DFT results

monoclinic NiPt₃W (Cm, monoclinic) was studied in r²SCAN, where its theoretical density equals 19.14 g/cm³, its avg. NN distance rNN equals 2.660 Å, its unit cell dimension a equals 8.644 Å, its b-axis length equals 3.815 Å, its unit-cell edge length c equals 6.084 Å and its conventional unit-cell parameter β equals 134.3 degrees.

rhombohedral Mg₄SSe₄Sn (R3m, rhombohedral) was studied in PET-MAD-S 1.6 (machine-learned potential), where its minimum optical phonon frequency ω_min at the Γ point (imaginary modes negative) equals 48.04 1/cm.

trigonal Ga₂Ge₂O₈Sr (P3̄, trigonal) was studied in r²SCAN, where its theoretical density equals 4.209 g/cm³, its avg. NN distance rNN equals 1.807 Å, its unit cell dimension a equals 5.375 Å, its unit-cell edge length c equals 7.888 Å and its mean Ga–neighbor distance (4 nearest neighbors) equals 1.831 Å.

Within HISS, La2Lu2S4TeSe (C2) is found to have a CBM effective mass of 0.47 m0.